According to DFT-PBEsol, an isolated sheet of ZnSnI5Br (remark: doubtful: the cell and its end members may not have kept one structure) has an alloy formation energy referenced to the corresponding ZnSnBr6 and ZnSnI6 sheets of 2.507 meV atom⁻¹.

At the DFT-PBE level, AgCrTe2 (#160) shows a theoretical band-gap energy of 0.00 eV.

At the SevenNet-l3i5 (machine-learned potential) level, Mg3ZnSe3S (#123) shows a Voigt–Reuss–Hill shear modulus of 34.95 GPa and a modulus of elasticity (Hill average) of 89.69 GPa.

According to DFT-r2SCAN, the point defect Sn_Ge in Si7Ge (#215) (1 in 4) has a ΔE_sub of 0.58 eV.

At the MACE-MPA-0 (machine-learned potential) level, InGaAl2O6 (#6) shows a V/N of 11.1 Å³/atom.

At the PET-MAD-S 1.6 (machine-learned potential) level, a matlockite-type SrFBr(100) slab (10.5 Å film) shows an E_surf of 0.54 J m-2.

According to WC, a bcc K(001) slab (13.0 Å film) (remark: doubtful: the k-mesh, or the interpolation on it, may be too coarse) has an electronic density of states near the Fermi level (within about 0.2 eV) of 0.808 states/eV per atom.

According to DFT-PBE, a TaNbAsP(100) slab (#44) (10.1 Å film) has an electronic density of states near the Fermi level (within about 0.2 eV) of 0.476 states/eV per atom.

At the DFT-PBE level, the (110) surface of Cd2V2O7 (C2/m) (16.6 Å film) shows an electron affinity of 4.63 eV.

According to DFT-PBEsol, ScZnAlO4 (R3m) has an elastic constant C13 of 91.04 GPa, an elastic constant C33 of 274.6 GPa and an elastic constant C44 of 52.20 GPa.

According to DFT-PBE, the point defect Ga_Sn (site 1 of 2) in Ni2CuSn (#38) (1 in 8) has an electronic density of states near the Fermi level (within about 0.4 eV) of 0.598 states/eV per atom.

At the DFT (LDA) level, a sheet of WSSe (R3m) (1 layer) (remark: doubtful) shows an electron affinity of 4.19 eV.

According to GFN1-xTB (tight binding), Hf2TaSi9C12 (#157) has a V/N of 12.4 Å³/atom.

At the r²SCAN+rVV10 level, a CoAg2Sn2(11-20) slab (#187) (8.8 Å film) shows a work function of 4.53 eV.

At the r²SCAN+D3(BJ)-ATM level, SnSiO4 (#20) shows a theoretical widest DOS gap near the Fermi level EF of 3.673 eV and a theoretical energy of the lowest unoccupied state relative to the highest occupied state of 3.673 eV.

According to DFT-PBEsol, a neutral Al vacancy in MgAl2 (Fd-3m) (48-atom cell) has a mean outward relaxation of the nearest neighbours around the defect of -0.098 angstrom and a max. displacement of host atoms of 0.109 angstrom.

At the PBE+D3 level, Pb substituting for Ga in GaSb (P3m1) (1 in 18) (remark: doubtful: it includes the strain energy of another functional's geometry) shows a ΔE_sub of 0.88 eV.

According to DFT-PBEsol, a neutral O vacancy (site 4 of 6) in HfZrNb2O8 (Pmm2) (24-atom cell) has an electronic density of states near the Fermi level (within about 0.4 eV) of 0.331 states/eV per atom.

According to DFT-PBEsol, Mg4SSe3 (#6) has a lattice parameter a of 6.688 angstrom, a unit-cell edge length b of 4.168 angstrom and a unit-cell edge length c of 7.227 angstrom.

According to PW91, a CaAg(010) slab (#63) (5.7 Å film) (remark: doubtful) has an electronic density of states near the Fermi level (within about 0.2 eV) of 0.725 states/eV per atom.

According to DFT-PBE, a LaCu2(11-20) slab (#191) (10.7 Å film) has a work function of 3.36 eV.

According to DFT-PBE, the (100) surface of MoGeSi (I4mm) (6.6 Å film) has a work function of 4.62 eV.

At the PW91 level, In3PAs2 (P3m1) (remark: doubtful: it includes the strain energy of another functional's geometry) shows an enthalpy of formation of -0.24 eV per atom.

According to DFT (LDA), the (11-20) surface of LiBSe2 (P3m1) (7.0 Å film) has an E_surf of -0.04 J m-2.